Computed values

Q: What does transition-state theory on r²SCAN+rVV10 give for the reaction Ru(acac)3 → Ru(acac)2* + acac* (Ru(acac)3 = tris(acetylacetonato)ruthenium) at a full inhibitor layer of (dimethylamino)trimethylsilane (bound by SiMe3(NMe2) → SiC5H14N* + ½ H2; 1.9 per nm²) on Ru (0001), bare (cell footprint 1.57 nm², gas pressure set to 10 Pa) (remark: not checked against measurements; from a constrained structure, not a true saddle; the inhibitors move aside, over an unknown barrier; with estimated vibrations)?
A: The log10 of the prefactor of the reaction from the adsorbed state in s⁻¹ (250 °C) is 8.6 and the log10 of the rate constant of the reaction from the adsorbed state in s⁻¹ (250 °C) is -25.2.

Q: What does transition-state theory on HSE06-D3(BJ)//r²SCAN+rVV10 give for the reaction O-H* + Ru(tmm)(CO)3 → O-Ru(CO)3(tmm·H)* (Ru(tmm)(CO)3 = tricarbonyl(trimethylenemethane)ruthenium) at a full inhibitor layer of phenol (bound by phenol + OH* → C6H5O* + H2O; 4.1 per nm²), less one molecule per cell, on amorphous SiO2 with 4.1 OH per nm² (1.45 nm² cell, gas at 10 Pa) (remark: not checked against measurements; from a constrained structure, not a true saddle; one patch of a glass that a learned potential made; the slab has a lower form; with estimated vibrations)?
A: The log10 of the rate constant of the reaction from the adsorbed state in s⁻¹ (250 °C) is -7.5.

Q: What does transition-state theory on HSE06-D3(BJ)//r²SCAN+rVV10 give for H2O adsorbed on a full inhibitor layer of isopropanol (bound by iPrOH + OH* → C3H7O* + H2O; 5.0 per nm²) on amorphous HfO₂ surface with an OH density of 6.7 nm⁻² (cell footprint 1.19 nm², gas pressure set to 10 Pa) (remark: r2SCAN+rVV10 missed its lab check on layers' densities and losses; one patch of a glass that a learned potential made)?
A: The log10 of the equilibrium fractional coverage by the intact molecule, ignoring reactions (250 °C) is -6.1.

Task: estimate the transition-state theory on ωB97M-V//r²SCAN+rVV10 result for the reaction MoH2(C5H5)* + H2 → MoH3* + CpH on hydroxylated monoclinic ZrO2(-111), with 4.5 bridging OH per nm², carrying the product of O-H* + MoCp2H2 → O-MoH2(C5H5)* + CpH (1.33 nm² cell, gas at 10 Pa) (remark: not checked against measurements; the saddle covers only part of the step).
Answer: log10 of the net rate per site in s⁻¹, ignoring competing reactions (150 °C) -12.1, log10 of the net rate per site in s⁻¹, ignoring competing reactions (250 °C) -8.4, log10 of the net rate per site in s⁻¹, ignoring competing reactions (350 °C) -5.9 and log10 of the net rate per site in s⁻¹, ignoring competing reactions (450 °C) -4.2

Task: estimate the rev-vdW-DF2//r²SCAN+rVV10 result for the reaction Ru(EtCp)2 → C14H17Ru* + H* (by C-H scission; Ru(EtCp)2 = bis(ethylcyclopentadienyl)ruthenium) at a full inhibitor layer of (dimethylamino)dimethyl(octyl)silane (bound by SiMe2(nOct)(NMe2) → SiC12H28N* + ½ H2; 1.3 per nm²) on Cu (111), bare (1.48 nm² of surface per supercell) (remark: not checked against measurements; the inhibitors move aside, over an unknown barrier).
Answer: reaction energy (from the separated reactants to the adsorbed products) 0.31 eV

Task: estimate the r²SCAN+rVV10 result for HfCl4 adsorbed on a full inhibitor layer of imidazole (bound by imidazole → C3H3N2* + ½ H2; 6.1 per nm²), less one molecule per cell, on W (110), bare (1.48 nm² of surface per supercell) (remark: the inhibitors move aside, over an unknown barrier).
Answer: shortest distance from the molecule's Cl to an inhibitor's H 2.50 Å, shortest distance from the molecule's Hf to an inhibitor's N 2.42 Å, shortest distance from the molecule's Hf to an inhibitor's C 2.43 Å, height of the precursor's Hf above the undisturbed layer's top heavy atom 0.4 Å and net Bader charge of the adsorbed molecule -0.29 e

Q: What does transition-state theory on rev-vdW-DF2//r²SCAN+rVV10 give for MoO2Cl2 adsorbed on a full inhibitor layer of octylphosphonic acid (bound by OctPO3H2 → PC8H18O3* + ½ H2; 5.9 per nm²) on Mo (110), bare (1.54 nm² of surface per supercell) (remark: not checked against measurements; with estimated vibrations)?
A: The log10 of the rate constant of molecular desorption in s⁻¹ (250 °C) is 12.8.

Q: What does transition-state theory on HSE06-D3(BJ)//r²SCAN+rVV10 give for the reaction [C5H7O2]* + MoO2Cl2 → Cl* + [C5H7O2]MoO2Cl* at a full inhibitor layer of acetylacetone (enol) (bound by Hacac + OH* → C5H7O2* + H2O; 3.6 per nm²), less one molecule per cell, on amorphous Al₂O₃ surface with an OH density of 7.2 nm⁻² (cell footprint 1.11 nm², gas pressure set to 10 Pa) (remark: not checked against measurements; a surface atom is drawn up, over an unknown barrier; from a constrained structure, not a true saddle; one patch of a glass that a learned potential made; the slab has a lower form; the top may be a constrained point on the way into the layer; with estimated vibrations)?
A: The log10 of the rate constant of the reaction from the adsorbed state in s⁻¹ (400 °C) is 7.1.

Task: estimate the transition-state theory on rev-vdW-DF2//r²SCAN+rVV10 result for the reaction Ru(dmpd)* + H2 → RuH* + Hdmpd on amorphous Si3N4 with 4.3 NH2 and 4.3 NH per nm², carrying the product of N-H* + Ru(dmpd)2 → N-Ru(dmpd)* + Hdmpd (cell footprint 1.16 nm², gas pressure set to 10 Pa) (remark: not checked against measurements; a spin crossing wasn't calculated; its edge-sharing tetrahedra may be unusually reactive; one patch of a glass that a learned potential made; the precursor's own reaction is doubtful; the saddle covers only part of the step; the slab has a lower form).
Answer: Arrhenius activation energy of the reaction from the adsorbed state (250 °C) 0.53 eV, log10 of the rate constant of the reaction from the adsorbed state in s⁻¹ (250 °C) 8.5, log10 of the reverse rate constant in s⁻¹ (250 °C) 11.9 and log10 of the forward rate per site in s⁻¹, ignoring the reverse reaction (250 °C) -1.9

Q: What does rev-vdW-DF2//r²SCAN+rVV10 give for the reaction [C4H9S]* + WOCl4 → Cl* + [C4H9S]WOCl3 at a full inhibitor layer of butanethiol (bound by BuSH → C4H9S* + ½ H2; 5.6 per nm²) on clean (100)-oriented TiN surface (1.78 nm² of surface per supercell) (remark: not checked against measurements; from a constrained structure, not a true saddle; the reference layer relaxed to a lower form; the top may be a constrained point on the way into the layer)?
A: The transition-state energy (relative to the separated reactants) is 1.43 eV.